Formula, System, Method, Remark, Result
AlP (F-43m) with Sn on 6.25% of the Al sites (1.5×10²¹ cm⁻³), "periodic array of neutral dopants, at the undoped r2SCAN lattice, no spin-orbit coupling", TASK on r2SCAN geometries, the same calculation in HSE06 missed its lab check, calculated change in the band gap (undoped host with as many electrons in jellium) -0.093 eV; optical effective mass (undoped host with as many electrons in jellium) 0.427 m_e; unscreened plasma energy (undoped host with as many electrons in jellium) 2.22 eV
"Sn-doped InAs (F-43m, 6.25% of As sites substituted, 1.1×10²¹ cm⁻³)", "ordered neutral dopants, r2SCAN+rVV10 lattice parameters of the pristine host, spin-orbit coupling neglected", HSE06 on r2SCAN geometries, this method missed its lab check, calculated change in the band gap (undoped host with as many holes in jellium) -0.011 eV; rise of the absorption edge (undoped host with as many holes in jellium) 0.585 eV; optical effective mass (undoped host with as many holes in jellium) 0.478 m_e; unscreened plasma energy (undoped host with as many holes in jellium) 1.79 eV
Si3Ge (P-4m2) with Bi on 1.56% of the Ge sites (1.9×10²⁰ cm⁻³), "ordered alloy, periodic array of neutral dopants, at the undoped r2SCAN lattice, no spin-orbit coupling", TASK on r2SCAN geometries, the same calculation in HSE06 missed its lab check, calculated change in the band gap (undoped host with as many electrons in jellium) -0.008 eV
heavily Si-doped InAlP2 (P-4m2) with 6.25% substitution on the In sublattice (6.8×10²⁰ cm⁻³), "atomically ordered alloy, neutral dopants on a regular lattice, r2SCAN cell of the dopant-free crystal, SOC off", LAK on r2SCAN geometries, the same calculation in HSE06 missed its lab check, calculated change in the band gap (undoped host with as many electrons in jellium) 0.001 eV